K₂RbSeF [P4/mmm, tetragonal] | r2SCAN + SOC | SO split-off energy 0.31 eV | SOC-induced valence-band spin splitting 0.00 meV | spin-splitting coefficient αVB 0.00 eV Å | conduction band spin-splitting energy 0.00 meV | coefficient α of the linear-in-k spin splitting in the conduction band 0.00 eV Å
Mn₂PrBaO₅ [P4/mmm, tetragonal] | r2SCAN+U | Ba 5p PDOS per atom integrated over occupied states 5.9 | DOS-weighted average of E − EF over occupied Ba 5p states -12.58 eV | Pr 5d PDOS per atom integrated over occupied states 1.3 | DOS-weighted average of E − EF over occupied Pr 5d states -4.42 eV | Mn 3d PDOS per atom integrated over occupied states 5.1 | DOS-weighted average of E − EF over occupied Mn 3d states -3.89 eV